Sn2CuO3 (Cmm2) by PBE+D3(BJ) => V/N 16.5 Å³ per atom
W3MoTe8 (Pm), +3.38% shear deformation between [001] and [100] by PBE+D3(BJ) => calculated bandgap 0.00 eV
TaNbO5 (Pmm2), (100) biaxial strain, ε = -2% by HSE06@PBE => calculated bandgap 3.74 eV
GaAl2As3 (P3m1), on the lattice of GaAl2P3 by DFT (PBE) => modulus of rigidity (Hill average) 40.89 GPa, Young's modulus (Voigt–Reuss–Hill average) 109.0 GPa, second-order elastic constant C11 173.4 GPa, second-order elastic constant C12 81.60 GPa, second-order elastic constant C13 71.59 GPa
NaCl-type calcium monoselenide by DFT (PBEsol) => V/N 25.7 Å³ per atom
Cu2InScO4 (P-3m1) by SevenNet-0 (machine-learned potential) => modulus of rigidity (Hill average) 32.94 GPa, Young's modulus (Voigt–Reuss–Hill average) 91.04 GPa, second-order elastic constant C11 172.3 GPa, second-order elastic constant C12 79.03 GPa, second-order elastic constant C13 98.80 GPa, second-order elastic constant C33 315.6 GPa
WTi3N4 (P-3m1) by PET-MAD-S 1.6 (machine-learned potential) => modulus of rigidity (Hill average) 181.8 GPa, Young's modulus (Voigt–Reuss–Hill average) 449.8 GPa, second-order elastic constant C11 471.6 GPa, second-order elastic constant C12 117.5 GPa, second-order elastic constant C13 215.4 GPa, second-order elastic constant C33 571.3 GPa
TiIrCo2 (P4/mmm) by DFT-LDA => ΔH_f -0.51 eV per atom